Computed values

Calculations on Cl4HgLi2 (I-42m) with r2SCAN yield a r2SCAN high-frequency relative permittivity of 2.98.
With r2SCAN, we obtain for F6KLaLi2 (P4/mmm) a r2SCAN high-frequency relative permittivity of 2.40.
Calculations on BrSeY (Pmmn) with r2SCAN yield a r2SCAN high-frequency relative permittivity of 4.74.
With r2SCAN, we obtain for Br2Sn3Te2 (R-3m) a r2SCAN high-frequency relative permittivity of 14.31.
Calculations on CaGa2SiO6 (P-1) with r2SCAN yield a r2SCAN high-frequency relative permittivity of 3.30.
In experiments on PbI2 (P-3m1), the electronic permittivity is 6.1 (in the basal plane, infrared reflectivity). With r2SCAN, we obtain for 2H-plumbous iodide a r2SCAN high-frequency relative permittivity of 5.72.
Calculations on Cd4N2Te (R3) with r2SCAN yield a r2SCAN high-frequency relative permittivity of 6.43.
Calculations on Mg3P2 (P-3m1) with r2SCAN yield a r2SCAN high-frequency relative permittivity of 7.83.